Simulation summary

formula; space group; case; theory; result; experiment
Ge2O6Sn; P1, triclinic; P1 order with 67% unlike pairs; r2SCAN meta-GGA; "ρ_calc 4.519 g cm⁻³; average nearest-neighbour interatomic distance 1.769 Å"; -
As3GaIn3P; Amm2, orthorhombic; -; DFT (PBEsol); "ρ_calc 5.332 g cm⁻³; average nearest-neighbour interatomic distance 2.505 Å; a-axis lattice constant 4.188 Å; b-axis lattice constant 8.393 Å; unit cell dimension c 11.87 Å; average of the 4 shortest interatomic distances from the P site 2.536 Å"; -
AlB5Sb6; Amm2, orthorhombic; -; PBE+D3(BJ); "ρ_calc 4.884 g cm⁻³; average nearest-neighbour interatomic distance 2.179 Å; a-axis lattice constant 7.226 Å; b-axis lattice constant 3.796 Å; unit cell dimension c 20.12 Å; mean first-shell distance ⟨R⟩ for the Sb site 2.174 Å"; -
FePtAs; P-62m; -; DFT (PBE); "ρ_calc 12.01 g cm⁻³; average nearest-neighbour interatomic distance 2.509 Å; a-axis lattice constant 7.380 Å; unit cell dimension c 2.866 Å; mean first-shell distance ⟨R⟩ for the As site 2.613 Å"; -
ordered Nb0.5Ta0.5Si2; Pmma, orthorhombic; -; DFT-LDA; "ρ_calc 7.332 g cm⁻³; average nearest-neighbour interatomic distance 2.500 Å; a-axis lattice constant 3.541 Å; b-axis lattice constant 3.513 Å; unit cell dimension c 14.06 Å; average of the 10 shortest interatomic distances from the Nb site 2.685 Å"; -
Ru4GePb; P-6; -; DFT (PBE); "ρ_calc 11.64 g cm⁻³; average nearest-neighbour interatomic distance 2.502 Å; a-axis lattice constant 6.540 Å; unit cell dimension c 7.905 Å; average of the 9 shortest interatomic distances from the Pb site 2.807 Å"; -
Ti; Fm-3m; -; DFT (PBEsol); "ρ_calc 4.771 g cm⁻³; average nearest-neighbour interatomic distance 2.867 Å; a-axis lattice constant 4.054 Å; shortest Ti–X distance (X any atom) 2.867 Å"; "Ti (fcc, Fm-3m): a = 4.116 Å (film, nanostructure, nanocrystalline, ECR plasma sputtered on NaCl, X-ray and electron diffraction); Ti (α, hcp, P63/mmc): density = 4.506 g/cm³ (293 K)"
α-Sn; Fd-3m; at 0.5 GPa; DFT (PBE); "ρ_calc 5.416 g cm⁻³; average nearest-neighbour interatomic distance 2.870 Å; shortest Sn–X distance (X any atom) 2.870 Å"; Sn (Fd-3m) at ambient pressure: density = 5.7 g/cm³ (less dense allotrope)
MoO9Re2; Cmmm, orthorhombic; -; DFT (PBEsol); "ρ_calc 5.822 g cm⁻³; a-axis lattice constant 7.301 Å; b-axis lattice constant 12.74 Å; unit cell dimension c 3.755 Å; average of the 6 shortest interatomic distances from the Re site 1.872 Å"; -
AuCu2NiSn2; I4mm, tetragonal; -; DFT (PBEsol); "ρ_calc 10.66 g cm⁻³; average nearest-neighbour interatomic distance 2.552 Å; a-axis lattice constant 3.812 Å; unit cell dimension c 13.30 Å; average of the 9 shortest interatomic distances from the Ni site 2.597 Å"; -
NbO6Pb2Sc; Amm2, orthorhombic; -; DFT (PBEsol); "ρ_calc 7.848 g cm⁻³; average nearest-neighbour interatomic distance 2.031 Å; a-axis lattice constant 8.033 Å; b-axis lattice constant 5.794 Å; unit cell dimension c 5.894 Å; average of the 6 shortest interatomic distances from the Sc site 2.093 Å"; -
PbSe2Zn; P3m1, trigonal; -; DFT (PBEsol); "ρ_calc 6.153 g cm⁻³; average nearest-neighbour interatomic distance 2.560 Å; a-axis lattice constant 4.052 Å; unit cell dimension c 8.173 Å; average of the 4 shortest interatomic distances from the Pb site 2.956 Å"; -
AlOs2W; Fm-3m, cubic; -; DFT (PBE); "ρ_calc 16.79 g cm⁻³; average nearest-neighbour interatomic distance 2.668 Å; a-axis lattice constant 6.162 Å; average of the 8 shortest interatomic distances from the Os site 2.668 Å"; -
O3ScY; R-3c, rhombohedral; -; DFT (PBE); "ρ_calc 4.736 g cm⁻³; average nearest-neighbour interatomic distance 2.117 Å; a-axis lattice constant 5.670 Å; unit cell dimension c 13.74 Å; average of the 6 shortest interatomic distances from the Sc site 2.100 Å"; O3ScY (perovskite, Pnma): density = 4.931 g/cm³ (from unit-cell volume)
Al4LuO8Sc; C2/m, monoclinic; -; DFT (PBEsol); "ρ_calc 4.949 g cm⁻³; average nearest-neighbour interatomic distance 1.876 Å; a-axis lattice constant 16.68 Å; b-axis lattice constant 3.268 Å; unit cell dimension c 5.649 Å; β (conventional cell) 96.57 deg"; -
InP; -; -; DFT (PBE); "ρ_calc 4.604 g cm⁻³; average nearest-neighbour interatomic distance 2.575 Å; a-axis lattice constant 5.947 Å; shortest In–X distance (X any atom) 2.575 Å"; density = 4.78 g/cm³ (single crystal, 298 K), a = 5.86 Å (single crystal, 300 K)
half-Heusler BiCoZr; -; +0.75% uniaxial strain along [110]; DFT (PBEsol); "ρ_calc 10.27 g cm⁻³; average nearest-neighbour interatomic distance 2.652 Å; minimum first-shell distance around Bi 2.656 Å; longest Bi bond length in the first coordination shell 2.667 Å; mean lateral strain ε_lat -0.220 %"; -
CoNiPdPtSi8; R3m, rhombohedral; -; DFT (PBE); "ρ_calc 6.067 g cm⁻³; average nearest-neighbour interatomic distance 2.367 Å; a-axis lattice constant 3.942 Å; unit cell dimension c 39.29 Å; average of the 8 shortest interatomic distances from the Pt site 2.490 Å"; -
AlSb; I-4m2, tetragonal; -; r2SCAN meta-GGA; "ρ_calc 5.311 g cm⁻³; average nearest-neighbour interatomic distance 2.822 Å; a-axis lattice constant 5.416 Å; unit cell dimension c 3.171 Å; shortest Al–X distance (X any atom) 2.822 Å"; AlSb (F-43m): density = 4218 kg/m³ (298 K)
NaI; Fm-3m; -1.2% biaxial strain in the (001) plane; DFT (PBEsol); "ρ_calc 3.885 g cm⁻³; average nearest-neighbour interatomic distance 3.158 Å; minimum first-shell distance around I 3.158 Å; longest I bond length in the first coordination shell 3.212 Å; (001) out-of-plane strain 0.501 %"; NaI (Fm-3m): density = 3.67 g/cm³ (undoped)
CGeSn2; P3m1, trigonal; -; DFT (PBEsol); "ρ_calc 6.173 g cm⁻³; average nearest-neighbour interatomic distance 2.328 Å; a-axis lattice constant 3.893 Å; unit cell dimension c 26.40 Å; mean first-shell distance ⟨R⟩ for the Sn site 2.345 Å"; -
C3HfSi2; P3m1, trigonal; -; r²SCAN+rVV10; "ρ_calc 6.588 g cm⁻³; average nearest-neighbour interatomic distance 1.869 Å; a-axis lattice constant 2.912 Å; unit cell dimension c 9.289 Å; mean first-shell distance ⟨R⟩ for the Hf site 2.245 Å"; -
Cd6S5Te; P3m1; -; DFT (PBEsol); "ρ_calc 5.079 g cm⁻³; average nearest-neighbour interatomic distance 2.545 Å; a-axis lattice constant 4.194 Å; unit cell dimension c 20.65 Å; average of the 4 shortest interatomic distances from the Cd site 2.577 Å"; -
MoS8TaW2; P-6m2, hexagonal; -; PBE+D3(BJ); "ρ_calc 7.044 g cm⁻³; average nearest-neighbour interatomic distance 2.420 Å; a-axis lattice constant 3.190 Å; unit cell dimension c 24.10 Å; average of the 6 shortest interatomic distances from the Ta site 2.443 Å"; -
GeN8Si4Ti; F-43m, cubic; -; DFT (PBEsol); "ρ_calc 4.552 g cm⁻³; average nearest-neighbour interatomic distance 1.887 Å; a-axis lattice constant 7.954 Å; average of the 4 shortest interatomic distances from the Ti site 1.897 Å"; -
HfNb2TiSi8; Cm; -; r2SCAN meta-GGA; "ρ_calc 5.850 g cm⁻³; average nearest-neighbour interatomic distance 2.510 Å; a-axis lattice constant 14.10 Å; b-axis lattice constant 3.565 Å; unit cell dimension c 7.196 Å; β (conventional cell) 90.04 deg"; -
C2SiV; P6_3mc, hexagonal; -; DFT (PBEsol); "ρ_calc 3.941 g cm⁻³; average nearest-neighbour interatomic distance 1.900 Å; a-axis lattice constant 3.098 Å; unit cell dimension c 10.45 Å; average of the 4 shortest interatomic distances from the V site 1.950 Å"; -
LaO6Sc2Y; R32, rhombohedral; -; DFT (PBEsol); "ρ_calc 5.412 g cm⁻³; average nearest-neighbour interatomic distance 2.112 Å; a-axis lattice constant 5.677 Å; unit cell dimension c 13.64 Å; average of the 6 shortest interatomic distances from the Sc site 2.079 Å"; -
AlGa2N3; P-3m1, trigonal; -; DFT (PBE); "ρ_calc 6.197 g cm⁻³; average nearest-neighbour interatomic distance 2.092 Å; a-axis lattice constant 2.974 Å; unit cell dimension c 7.292 Å; average of the 6 shortest interatomic distances from the Ga site 2.123 Å"; -
NbS8VW2; Pmm2, orthorhombic; -; PBE+D3(BJ); "ρ_calc 6.081 g cm⁻³; average nearest-neighbour interatomic distance 2.389 Å; a-axis lattice constant 3.190 Å; b-axis lattice constant 11.88 Å; unit cell dimension c 5.534 Å; average of the 6 shortest interatomic distances from the Nb site 2.441 Å"; -
S6Se2TaW3; Imm2, orthorhombic; -; PBE+D3(BJ); "ρ_calc 8.187 g cm⁻³; average nearest-neighbour interatomic distance 2.436 Å; a-axis lattice constant 3.226 Å; b-axis lattice constant 24.39 Å; unit cell dimension c 5.583 Å; average of the 6 shortest interatomic distances from the Ta site 2.446 Å"; -
B2 HfRu; -; -2% biaxial strain in the (110) plane; DFT (PBEsol); "ρ_calc 14.37 g cm⁻³; average nearest-neighbour interatomic distance 2.724 Å; minimum first-shell distance around Ru 2.724 Å; longest Ru bond length in the first coordination shell 2.793 Å; (110) out-of-plane strain 1.710 %"; -